First-principles data

| crystal | space group | system | functional | remark | result |
|---|---|---|---|---|---|
| Sn₂N₂BrI | Pmm2 | - | rev-vdW-DF2 | - | bulk modulus 37 GPa |
| Cs₂HI | P4/mbm | +0.5% biaxial strain in the (001) plane | PBEsol | without LO-TO splitting | highest zone-center phonon frequency 611 cm⁻¹ |
| V5C3P2 | R-3m | on the lattice of Ti5C3P2 | vdW-DF-cx | - | calculated band gap 0.0 eV |
| Ti2MnPt2CuIn2 | P-4m2 | on the lattice of Ti2MnPt2CuAl2 | r2SCAN | - | density of states within about 0.2 eV of the Fermi level 0.297 states/eV per atom; shear modulus (Hill average) 83.11 GPa; Young's modulus (Hill average) 227.0 GPa; elastic constant C11 432.9 GPa; elastic constant C12 148.9 GPa; elastic constant C13 260.3 GPa |
| MgLa₄Ag₂Zn | R3̄m | -0.5% uniaxial strain along [0001] | PBEsol | - | density of states within about 0.2 eV of the Fermi level 1.113 states/eV per atom; energy relative to the unstrained cell 0.154 meV/atom; uniaxial stress, positive in tension -0.365 GPa |
| TaRh₂Al | P4/mmm | - | LAK | doubtful: it includes the strain energy of another functional's geometry | formation energy -0.8 eV per atom |
| CaTlO₆I | P312 | - | r²SCAN-L | - | mean electron effective mass 0.42 electron masses |
| RhNiCu₅ | Cm | - | r2SCAN | - | volume 12 Å³ per atom |